DFT results

Sc₃Te₄ (space group C2/m), (110) surface, 11.6 Å film / DFT-LDA (remark: doubtful: it includes the strain energy of another functional's geometry) / surface energy 0.76 J/m2
ferrous selenate (space group Pmn2₁) / r²SCAN (remark: not the ground state) / largest spin moment on one atom 3.550 μB
Hf₆O (space group R3̄), neutral Hf vacancy (VHf), 28-atom cell, O-rich / GGA-PBEsol / formation energy 2.03 eV
Ba₂InGa₃ (space group Fmmm), neutral In vacancy (VIn), 24-atom cell / r²SCAN / mean outward shift of the defect site's first shell of neighbours 0.146 Å / largest shift of a host atom 0.168 Å
PtAg (space group Pmmn), (010) surface, 11.8 Å film / DFT-LDA (remark: doubtful: the cells may differ in a second way, such as a distortion that only some of them made, so their differences needn't come from the stated change) / density of states within about 0.2 eV of the Fermi level 0.583 states/eV per atom
sodium acid fluoride (space group Pnnm), (001) surface, 5.2 Å film / GGA-PBEsol / surface energy 0.31 J/m2
Zr₃Pd₂In (space group P4/mmm) / r²SCAN / volume 19.7 Å³/atom
Cu₃Zn (space group C2/m) / r²SCAN / lattice constant a 5.117 Å / lattice constant b 5.117 Å / lattice constant c 7.716 Å
Cu₂ZrS₃ (space group P2₁/m), 2D sheet, 2 layers / HISS (remark: doubtful: the cells may differ in a second way, such as a distortion that only some of them made, so their differences needn't come from the stated change) / ionization energy 6.08 eV
Zr4NbPd3 (space group P4/mmm), (110) surface, 7.2 Å film / HSE (remark: doubtful: it includes the strain energy of another functional's geometry) / surface energy 1.73 J/m2
Cd₅STe₄ (space group Cm), (010) surface, 9.0 Å film / HSE / ionization energy 5.90 eV
Ag₂B₂SSe₃ (space group C2), (100) surface, 13.5 Å film / HSE / computed smallest direct gap 2.739 eV
LaScNiP₂ (space group P6₃mc), (101̄0) surface, 10.4 Å film / r2SCAN+rVV10 / density of states within about 0.2 eV of the Fermi level 0.486 states/eV per atom
B2 CoGa (space group Pm3̄m), Rh substitutional on Ga (RhGa), 1 in 16 / r²SCAN / substitution energy 1.27 eV
Hf6NO (space group R-3) / HSE / density of states within about 0.4 eV of the Fermi level 0.343 states/eV per atom
Zr₆AuSn (space group Pm3̄) / MS-PBEl / density of states within about 0.4 eV of the Fermi level 0.837 states/eV per atom